| crystal | symmetry | method | result | experimental value |
|---|---|---|---|---|
| lithium iodate | P63 | HSEsol | formation energy per atom -0.9 eV/atom | formation enthalpy = -122.35 kcal/mol, or -1.0611 eV/atom (298 K) |
| K3Cu3Th2S7 | Cmcm | HSE06+D3 | unit cell dimension a 4.003 Å; b 13.636 Å; c 24.354 Å | - |